Calculated properties

Formula  Space group  Case  Method  Remark  Result
NbTa2KRb2O9  P3m1  -  MACE-MPA-0 (machine-learned potential)  -  GH 34.94 GPa; Hill-averaged Young's modulus 93.74 GPa; elastic stiffness coefficient c11 200.9 GPa; elastic stiffness coefficient c12 66.27 GPa; elastic stiffness coefficient c13 35.91 GPa; elastic stiffness coefficient c33 210.3 GPa
Cu5Sc5O13  P1  substitutional Ag impurity at the Cu site (Ag(Cu)) (site 5 of 5), 1 out of 10  LDA+U  doubtful: the cells may be in different spin or electronic states, so their differences needn't come from the stated change  net spin magnetic moment per cell 2 μ_B; largest local spin magnetic moment μ_spin 0.594 μ_B
PtNbGe(010) slab  P21/m  t_film = 3.9 Å  r2SCAN  -  surface energy per unit area 1.72 J/m²
Zn4Ir2Ru2Sc3Mg  Cm  -  SOGGA  doubtful: it includes the strain energy of another functional's geometry  mixing energy relative to Mg2RuIrZn2 and Sc2RuIrZn2 in the Amm2 structure -28.19 meV per atom
RhPd2Cu5  I4/mmm  (100) surface, 3.8 Å film  PBEsol  -  workfunction 5.02 eV
PdNbSi(10-10) slab  P-62m  t_film = 14.8 Å  HSE12s  -  calculated E_gap 0.00 eV
VNb4N5  P-6m2  -  HSE03  -  electronic density of states near the Fermi level (within about 0.4 eV) 0.085 states/eV per atom
Nb2TaSi2Ge4  P1  -  r2SCAN  -  enthalpy of formation -0.34 eV per atom
ordered Ba0.8Sr0.2Zn  P4/mmm  -  PBEsol  without LO-TO splitting  maximum zone-center phonon frequency (no LO-TO splitting) 112 cm⁻¹
VTiSrO5  C2/c  substitutional La impurity at the Sr site (La(Sr)), 1 out of 4  r2SCAN+D3(BJ)-ATM  -  electronic density of states near the Fermi level (within about 0.4 eV) 0.215 states/eV per atom; near-EF spin polarization 90.29 %; net spin magnetic moment per cell 5 μ_B; largest local spin magnetic moment μ_spin 0.867 μ_B
Zr2Ti4NbN7  R-3m  -  PET-OMAD-S (machine-learned potential)  -  enthalpy of formation -1.83 eV per atom
AlRh2Nb  -  (110)-oriented slab, ~8 Å thick  PBEsol  -  a 4.063 Å; lattice parameter b 6.906 Å; mean NN distance 2.580 Å; thickness between the outermost atoms 6.393 Å